Calculated properties

CrAl [Fd-3m] was studied in r²SCAN, where its magnetization M equals 0.00 μB per atom.

monoclinic sodium cerium vanadium selenide (Na<sub>3</sub>Ce<sub>2</sub>VSe<sub>6</sub>) [C2/m] was studied in r2SCAN+rVV10, where its mean Bader effective charge Q<sub>B</sub> of Na equals 0.86 e, its mean Bader effective charge Q<sub>B</sub> of Ce equals 1.83 e, its mean Bader effective charge Q<sub>B</sub> of V equals 1.30 e and its mean Bader effective charge Q<sub>B</sub> of Se equals -1.26 e.

Within r²SCAN, orthorhombic Ti<sub>5</sub>Ge<sub>2</sub>Sb<sub>2</sub> [Cmce] is found to have a calculated VBM–CBM gap of 0.00 eV.

Within r2SCAN+rVV10, orthorhombic cesium silver oxide (Cs<sub>3</sub>AgO<sub>2</sub>) [Pnnm] is found to have a nearest-neighbour Ag–O distance of 2.02 Å and a nearest-neighbour Cs–O distance of 2.85 Å.

tetragonal Y-Ir compound Y<sub>4</sub>Ir [I4/m] was studied in r²SCAN, where its mean Bader effective charge Q<sub>B</sub> of Y equals 0.75 e and its mean Bader effective charge Q<sub>B</sub> of Ir equals -3.01 e.

orthorhombic Sr-Ca-Au compound Sr<sub>3</sub>Ca<sub>2</sub>Au [Immm] was studied in r²SCAN, where its partial DOS of Sr 4d states at E<sub>F</sub> per eV and Sr atom equals 0.67, its partial DOS of Ca 3d states at E<sub>F</sub> per eV and Ca atom equals 0.67 and its partial DOS of Au 5d states at E<sub>F</sub> per eV and Au atom equals 0.022.

tetragonal cesium thallium bismuth oxide (Cs<sub>2</sub>TlBiO<sub>4</sub>) [I-4] was studied in r²SCAN, where its number of 5p electrons per cesium atom in filled states equals 5.9, its Cs 5p-band center vs. VBM (occupied states) equals -8.65 eV, its number of 6s electrons per thallium atom in filled states equals 0.9, its Tl 6s-band center vs. VBM (occupied states) equals -6.06 eV, its number of 6p electrons per thallium atom in filled states equals 0.9 and its Tl 6p-band center vs. VBM (occupied states) equals -3.57 eV.

Within r²SCAN, monoclinic Zr<sub>4</sub>CO [P2/m] is found to have a density of states at the Fermi energy of 0.70 per eV per atom.

orthorhombic Hg(OH)F [P2<sub>1</sub>2<sub>1</sub>2<sub>1</sub>] was studied in r²SCAN, where its mean Bader effective charge Q<sub>B</sub> of Hg equals 1.18 e, its mean Bader effective charge Q<sub>B</sub> of O equals -1.08 e, its mean Bader effective charge Q<sub>B</sub> of H equals 0.66 e and its mean Bader effective charge Q<sub>B</sub> of F equals -0.76 e.

Within r²SCAN, tetragonal Hf-Rh-Pt compound HfRhPt<sub>2</sub> [P4/mmm] is found to have a number of 5d electrons per hafnium atom in filled states of 2.9, an occupied Hf 5d band center relative to the Fermi level of -3.53 eV, a number of 4d electrons per rhodium atom in filled states of 8.3, an occupied Rh 4d band center relative to the Fermi level of -2.54 eV, a number of 5d electrons per platinum atom in filled states of 8.9 and an occupied Pt 5d band center relative to the Fermi level of -3.79 eV.

Within r²SCAN, monoclinic calcium silver gallium fluoride (CaAg<sub>2</sub>GaF<sub>8</sub>) [P2/m] is found to have a second-order elastic constant C<sub>44</sub> of 9.4 GPa, a second-order elastic constant C<sub>55</sub> of 30.9 GPa, a second-order elastic constant C<sub>66</sub> of 14.7 GPa, a second-order elastic constant C<sub>15</sub> of -13.3 GPa, a second-order elastic constant C<sub>25</sub> of 0.9 GPa and a second-order elastic constant C<sub>35</sub> of 0.3 GPa.

Within r2SCAN+rVV10, monoclinic silver indium titanium telluride (AgInTiTe<sub>3</sub>) [P2<sub>1</sub>/m] is found to have a solar absorptivity of the opaque material of 55 %, a daylight transmittance of a 10 nm film of 26 %, a hyperbolic spectral bandwidth Δ(ħω) of 0.00 eV and a mean imaginary dielectric constant ε₂ due to interband transitions at wavelengths of 800 to 2500 nm of 13.

monoclinic potassium lithium lead oxide (K<sub>2</sub>Li<sub>2</sub>PbO<sub>4</sub>) [C2/m] was studied in r2SCAN shifted to the HSE06 gap, where its RI at 589 nm (close to the ab-plane normal) equals 1.91, its index of refraction for b-polarized light (589 nm) equals 1.97 and its refractive index for 589 nm light polarised at an angle of 8° to the a-axis equals 2.02.

Within r2SCAN+rVV10 shifted to the HSE06 gap, triclinic C<sub>26</sub>H<sub>14</sub>Cl<sub>2</sub>N<sub>2</sub>O<sub>4</sub> [P-1] is found to have a calculated absorption threshold measured from the band-gap energy of 0.08 eV, a threshold energy for direct absorption of 10 per micrometer of 2.69 eV, an optical absorption coefficient for vertical transitions at a wavelength of 589 nm of 1.2 per μm and a photovoltaic efficiency limit of a 0.5 μm film from direct optical transitions of 18.6 %.

Within r2SCAN+rVV10, tetragonal In<sub>4</sub>As<sub>3</sub>S [I-42m] is found to have an average Bader volume of In of 24.4 Å^3, an average Bader volume of As of 33.5 Å^3 and an average Bader volume of S of 31.0 Å^3.

La3Cu11 [Immm] was studied in r²SCAN, where its number of 5d electrons per lanthanum atom in filled states equals 2.6, its occupied La 5d band center relative to the Fermi level equals -2.60 eV, its number of 4f electrons per lanthanum atom in filled states equals 0.2, its occupied La 4f band center relative to the Fermi level equals -2.15 eV, its number of 3d electrons per copper atom in filled states equals 9.7 and its occupied Cu 3d band center relative to the Fermi level equals -3.10 eV.

orthorhombic rubidium silver tin telluride (Rb<sub>2</sub>Ag<sub>2</sub>SnTe<sub>4</sub>) [Fmm2] was studied in r2SCAN+rVV10, where its energy spacing of the two uppermost valence bands equals 0.30 eV.

monoclinic C<sub>7</sub>H<sub>14</sub>BiNO<sub>2</sub>S<sub>2</sub> [P2<sub>1</sub>] was studied in r2SCAN+rVV10 shifted to the HSE06 gap, where its refractive index n for 589 nm light polarised at 15° to the c axis equals 1.92, its index of refraction for b-polarized light (589 nm) equals 1.96 and its refractive index for 589 nm light polarised at an angle of 35° to the a-axis equals 1.97.

monoclinic Pd(BF<sub>4</sub>)<sub>2</sub> [C2/m] was studied in r2SCAN+rVV10, where its effective hole mass along the crystallographic c axis equals 5.8 m_0 and its m<sub>h</sub>* normal to the bc plane equals 44 m_0.

triclinic rubidium silver tantalum bromide (RbAg<sub>2</sub>TaBr<sub>8</sub>) [P-1] was studied in r2SCAN+rVV10, where its EFG V<sub>zz</sub> (Rb) equals -3.44 ×10²¹ V/m², its Rb-site field-gradient asymmetry parameter equals 0.39, its size of the Rb NMR quadrupolar coupling C<sub>Q</sub> equals 11.1 MHz, its highest-frequency Rb NQR line equals 5.68 MHz, its EFG V<sub>zz</sub> (Ag) equals -7.23 ×10²¹ V/m² and its Ag-site field-gradient asymmetry parameter equals 0.97.

Within r²SCAN, cubic perovskite SrTaO<sub>3</sub> is found to have a mean imaginary dielectric constant ε₂ due to interband transitions at wavelengths of 800 to 2500 nm of 0.16.

Within r²SCAN, tetragonal nickel aluminum silicide (Ni<sub>12</sub>Al<sub>3</sub>Si) [P4/mmm] is found to have a volume scaling exponent of the magnetic moment of 1.18 and a bulk modulus −V(∂P/∂V) of 210 GPa.

hexagonal Sc-Zn-In compound Sc<sub>2</sub>Zn<sub>3</sub>In<sub>3</sub> [P-6m2] was studied in r²SCAN, where its size of the In NMR quadrupolar coupling C<sub>Q</sub> equals 160 MHz and its highest-frequency In NQR line equals 26.4 MHz.

monoclinic Yb-Pd-Ga compound Yb<sub>2</sub>Pd<sub>3</sub>Ga<sub>9</sub> [C2/c] was studied in r²SCAN, where its ΔE<sub>f</sub> equals -0.63 eV atom⁻¹.